Computed values

crystal  symmetry  system  functional  remark  result
orthorhombic yttrium monosilicide (YSi)  Cmcm, orthorhombic  Si vacancy defect  DFT-r2SCAN  this method missed its lab check on diffusion in compounds; uses lower magnetic states in which it wasn't relaxed  c-axis migration barrier 0.94 eV; defect formation energy plus migration barrier along the c axis, stoichiometric crystal at 300 °C 3.02 eV
Si0.5Ge0.5(100)-(2×1), with one Cl on each dimer atom  -  Si2H6 adsorbed, 1.22 nm² cell  transition-state theory on ωB97M-V//r2SCAN+rVV10  not checked against measurements; a lower, reacted state exists; one random arrangement of the alloy  log10 of the molecular desorption rate constant in s⁻¹ at 150 °C 12.7
O vacancy near the SiO$_{2}$/Si$_{0.75}$Ge$_{0.25}$(001) interface, with Si$_{0.75}$Ge$_{0.25}$ strained to Si  -  at a depth of 4.5 Å in amorphous SiO$_{2}$ from interface 2, 2-fold coordinated by Si  HISS  one site in one model; shallow levels aren't counted  stable charge state for E$_{F}$ from E$_{V}$ to E$_{C}$ in Si$_{0.75}$Ge$_{0.25}$ 0.00 e
polycrystalline fcc Ag interconnect with a 1 nm non-conducting liner  -  trench twice as deep as wide, 295 K, diffuse walls, no grain boundaries  PBEsol + a Boltzmann-Landauer line model  not checked against measurements; some of the line model's inputs missed their lab checks  resistance per length, 12 nm wide trench 320 Ω/μm
fluorinated ($\bar{1}$11) surface of monoclinic ZrO$_{2}$ with 18.0 F atoms per nm²  -  reaction Zr(py)* + 4 F* → Zr vacancy + ZrF4(py)(g) (py = pyridine) at a top Zr atom (originally bonded to already come out onto the surface, 6.4 Å from its site, and has 6 F), 1.33 nm² cell of a rebuilt version of the surface  rev-vdW-DF2//r2SCAN+rVV10  not checked against measurements; includes a rearrangement of the surface; the surface has many rebuilt forms, and lower ones may exist; the surface is metastable, as it has a lower form  desorption energy of the volatile etch product 2.51 eV
one Rh atom on a free-standing 1H-MoTe$_{2}$ sheet with an O impurity on one Te site of the upper surface  -  -  HSE06+rVV10 on r2SCAN+rVV10 geometries  not checked against measurements; a trap on the path costs more to leave; from below, a trap on the path costs more to leave  energy barrier for penetration through the sheet from above, measured from the landing site 0.55 eV; activation energy for passing through the sheet from below, starting from the landing site 0.71 eV
[YCl$_{2}$(H$_{2}$O)$_{6}$]⁺(aq)  -  triangular dodecahedron, spin multiplicity 1  B3LYP-D4/C-PCM with no outer waters  -  O-H bond distance (most positive H) 0.970 Å; zero-point energy (ZPE) 383.7 kJ/mol; yttrium coordination number (CN) 8
gas-phase negative ion formation via e⁻ + AlFBr → AlBr + F⁻  -  -  ωB97M-V//ωB97X-D3(BJ)  not checked against measurements  thermodynamic energy threshold E$_{thr}$ at 0 K 1.12 eV
zinc-blende aluminum phosphide  -  H atom occupying a P lattice site, neutral charge state, relaxed off-site H, interstitial-vacancy-like configuration  DFT-PBEsol  -  distance r(H–Al) to the 2 nearest Al atoms adjacent to H or to its site before relaxation 1.81 Å; H–Al stretching force constant for the 2 nearest Al atoms among the neighbors of H and of its initial site 2.1 eV/Å²; distance r(H–P) to the 4 nearest P atoms adjacent to H or to its site before relaxation 3.11 Å; H–P stretching force constant for the 4 nearest P atoms among the neighbors of H and of its initial site 0.9 eV/Å²; H–Al distance (3rd to 4th nearest Al among the neighbors of H and of its initial site) 3.15 Å; H–Al stretching force constant for the 3rd to 4th nearest Al among the neighbors of H and of its initial site 0.1 eV/Å²
C$_{6}$H$_{6}$* adlayer on TiSi(210) (Si termination, b < c < a)  -  supercell area of 1.95 nm²  rev-vdW-DF2  -  work function at a coverage of 2.1 per nm² 3.81 eV; mean Bader charge per adsorbate at 2.1 per nm² -0.06 e; work function at a coverage of 2.6 per nm² 3.71 eV; mean Bader charge per adsorbate at 2.6 per nm² -0.06 e; work function at a coverage of 3.1 per nm² 3.62 eV; mean Bader charge per adsorbate at 3.1 per nm² -0.06 e
gas-phase reaction Sc(Me-amd)Cp2 → Sc(CH3NC(CH2)NCH3)Cp + CpH  -  Me-amd: N,N'-dimethylacetamidinate  transition-state theory on PBE0-D3(BJ) with Lindemann falloff  the same calculation in ωB97M-V missed its lab check on main-group rates; the saddle lies below the separated products  log10(k$_{uni}$/s⁻¹) at 300 °C, 100 Pa N$_{2}$ buffer gas -8.7
tetragonal dititanium nitride (Ti$_{2}$N)  P4$_{2}$/mnm, tetragonal  carbon trapped by the titanium vacancy, C coordinated by 6 Ti and 1 N  DFT-r2SCAN  -  nearest C–Ti separation 1.97 Å; nearest C–N separation 2.56 Å; C distance to the closest unrelaxed Ti site (occupied sites only) 1.76 Å; distance from C to the nearest Ti vacancy 3.5 Å